DFT results

According to r2SCAN, Sc₄PtAg₂In [R-3m] has an imaginary part of the interband dielectric function at 3 eV of 9.3 and an imaginary part of the interband dielectric function at 5 eV of 8.2.
At the r2SCAN level, Sc6Ni5Pd [Cmmm] shows an imaginary part of the interband dielectric function at 0.5 eV of 9.9, an imaginary part of the interband dielectric function at 0.75 eV of 16, an imaginary part of the interband dielectric function at 1 eV of 14, an imaginary part of the interband dielectric function at 1.25 eV of 7.8, an imaginary part of the interband dielectric function at 1.5 eV of 6.7 and an imaginary part of the interband dielectric function at 2 eV of 6.5.
According to r2SCAN, Ba₂AuZn₃ [Fmmm] has an imaginary part of the interband dielectric function at 3 eV of 3.1 and an imaginary part of the interband dielectric function at 5 eV of 4.3.
At the r2SCAN level, Ti₃Rh₄Zn [R-3m] shows an imaginary part of the interband dielectric function at 0.5 eV of 50, an imaginary part of the interband dielectric function at 0.75 eV of 24, an imaginary part of the interband dielectric function at 1 eV of 20, an imaginary part of the interband dielectric function at 1.25 eV of 20, an imaginary part of the interband dielectric function at 1.5 eV of 18 and an imaginary part of the interband dielectric function at 2 eV of 18.
According to r2SCAN, Ti5GaSb2 [I4/mcm] has an imaginary part of the interband dielectric function at 3 eV of 14 and an imaginary part of the interband dielectric function at 5 eV of 9.5.
According to r2SCAN, UAsS [P4/nmm] has an imaginary part of the interband dielectric function at 0.5 eV of 24, an imaginary part of the interband dielectric function at 0.75 eV of 33, an imaginary part of the interband dielectric function at 1 eV of 27, an imaginary part of the interband dielectric function at 1.25 eV of 17, an imaginary part of the interband dielectric function at 1.5 eV of 13 and an imaginary part of the interband dielectric function at 2 eV of 6.4.
At the r2SCAN level, Zr5Al2C3 [R-3m] shows an imaginary part of the interband dielectric function at 0.5 eV of 34, an imaginary part of the interband dielectric function at 0.75 eV of 27, an imaginary part of the interband dielectric function at 1 eV of 21, an imaginary part of the interband dielectric function at 1.25 eV of 18, an imaginary part of the interband dielectric function at 1.5 eV of 18 and an imaginary part of the interband dielectric function at 2 eV of 13.
According to r2SCAN, CrAg₇ [Fm-3m] has an imaginary part of the interband dielectric function at 0.5 eV of 91, an imaginary part of the interband dielectric function at 0.75 eV of 70, an imaginary part of the interband dielectric function at 1 eV of 27, an imaginary part of the interband dielectric function at 1.25 eV of 15, an imaginary part of the interband dielectric function at 1.5 eV of 12 and an imaginary part of the interband dielectric function at 2 eV of 8.0.
At the r2SCAN level, ordered ScGa₀.₈Al₀.₂ [P4/mmm] shows an imaginary part of the interband dielectric function at 0.5 eV of 18, an imaginary part of the interband dielectric function at 0.75 eV of 17, an imaginary part of the interband dielectric function at 1 eV of 23, an imaginary part of the interband dielectric function at 1.25 eV of 38, an imaginary part of the interband dielectric function at 1.5 eV of 39 and an imaginary part of the interband dielectric function at 2 eV of 27.
At the r2SCAN level, Mg2IrAl3 [P63/mmc] shows an imaginary part of the interband dielectric function at 3 eV of 15 and an imaginary part of the interband dielectric function at 5 eV of 8.7.
According to r2SCAN, Sr₂MgPtO₆ [Fm-3m] has an imaginary part of the interband dielectric function at 0.5 eV of 29, an imaginary part of the interband dielectric function at 0.75 eV of 11, an imaginary part of the interband dielectric function at 1 eV of 0.97, an imaginary part of the interband dielectric function at 1.25 eV of 1.2, an imaginary part of the interband dielectric function at 1.5 eV of 2.3 and an imaginary part of the interband dielectric function at 2 eV of 2.3.
At the r2SCAN level, Zr₄RhZn [P4/mmm] shows an imaginary part of the interband dielectric function at 0.5 eV of 64, an imaginary part of the interband dielectric function at 0.75 eV of 47, an imaginary part of the interband dielectric function at 1 eV of 37, an imaginary part of the interband dielectric function at 1.25 eV of 29, an imaginary part of the interband dielectric function at 1.5 eV of 26 and an imaginary part of the interband dielectric function at 2 eV of 31.
According to r2SCAN, ZrRu₃B₂ [P6/mmm] has an imaginary part of the interband dielectric function at 3 eV of 20 and an imaginary part of the interband dielectric function at 5 eV of 9.4.
At the r2SCAN level, Ba₂Pd₆SnSi [C2/m] shows an imaginary part of the interband dielectric function at 0.5 eV of 34, an imaginary part of the interband dielectric function at 0.75 eV of 22, an imaginary part of the interband dielectric function at 1 eV of 18, an imaginary part of the interband dielectric function at 1.25 eV of 17, an imaginary part of the interband dielectric function at 1.5 eV of 16 and an imaginary part of the interband dielectric function at 2 eV of 18.
At the r2SCAN level, Mg₆Rh₅Ir [Immm] shows an imaginary part of the interband dielectric function at 3 eV of 8.5 and an imaginary part of the interband dielectric function at 5 eV of 5.5.
At the r2SCAN level, Sr₂MgPt₄Sb₃ [P-4m2] shows an imaginary part of the interband dielectric function at 0.5 eV of 46, an imaginary part of the interband dielectric function at 0.75 eV of 21, an imaginary part of the interband dielectric function at 1 eV of 16, an imaginary part of the interband dielectric function at 1.25 eV of 17, an imaginary part of the interband dielectric function at 1.5 eV of 17 and an imaginary part of the interband dielectric function at 2 eV of 9.8.
According to r2SCAN, Mg₂AuGa [P2₁/m] has an imaginary part of the interband dielectric function at 0.5 eV of 97, an imaginary part of the interband dielectric function at 0.75 eV of 41, an imaginary part of the interband dielectric function at 1 eV of 27, an imaginary part of the interband dielectric function at 1.25 eV of 20, an imaginary part of the interband dielectric function at 1.5 eV of 19 and an imaginary part of the interband dielectric function at 2 eV of 18.
At the r2SCAN level, Pd₆CuAl₂ [P4₂/mnm] shows an imaginary part of the interband dielectric function at 0.5 eV of 53, an imaginary part of the interband dielectric function at 0.75 eV of 42, an imaginary part of the interband dielectric function at 1 eV of 29, an imaginary part of the interband dielectric function at 1.25 eV of 25, an imaginary part of the interband dielectric function at 1.5 eV of 21 and an imaginary part of the interband dielectric function at 2 eV of 17.
At the r2SCAN level, Sc₃Cu₂Al₇ [R-3m] shows an imaginary part of the interband dielectric function at 0.5 eV of 40, an imaginary part of the interband dielectric function at 0.75 eV of 27, an imaginary part of the interband dielectric function at 1 eV of 27, an imaginary part of the interband dielectric function at 1.25 eV of 32, an imaginary part of the interband dielectric function at 1.5 eV of 34 and an imaginary part of the interband dielectric function at 2 eV of 28.
According to r2SCAN, LaAgAu [Immm] has an imaginary part of the interband dielectric function at 3 eV of 4.4 and an imaginary part of the interband dielectric function at 5 eV of 6.3.
According to r2SCAN+rVV10, YTe₃ [Cmcm] has an imaginary part of the interband dielectric function at 3 eV of 7.7 and an imaginary part of the interband dielectric function at 5 eV of 9.8.
At the r2SCAN+rVV10 level, Y₈ZnTe₄S₃ [R-3m] shows an imaginary part of the interband dielectric function at 3 eV of 5.6 and an imaginary part of the interband dielectric function at 5 eV of 7.9.
At the r2SCAN level, NiRh₄Cu [P4/mmm] shows an imaginary part of the interband dielectric function at 3 eV of 15 and an imaginary part of the interband dielectric function at 5 eV of 4.9.
At the r2SCAN level, Ca₂Rh₃ZnAs₄ [P-4m2] shows an imaginary part of the interband dielectric function at 0.5 eV of 65, an imaginary part of the interband dielectric function at 0.75 eV of 36, an imaginary part of the interband dielectric function at 1 eV of 25, an imaginary part of the interband dielectric function at 1.25 eV of 22, an imaginary part of the interband dielectric function at 1.5 eV of 17 and an imaginary part of the interband dielectric function at 2 eV of 8.5.